First-principles data

When a surface F atom (bonded to 2 Hf; 0.4 Å below the adsorbate-free surface's top heavy atom; one of 2 alike) beside intact adsorbed SiMe3Cl on HfO$_{2}$($\bar{1}$11) (monoclinic, fluorinated, F coverage 18.3 nm⁻²) (θ = 0.76 nm⁻²) is calculated with PBEsol ΔSCF on r2SCAN+rVV10 geometries (remark: its lab check passed, but had no case like this; the surface is metastable, as it has a lower form; a bond of the surface opens), the F 1s XPS peak position on a binding-energy scale zeroed at the adsorbate-free surface's vacuum level and calibrated with one measured line is 692.03 eV.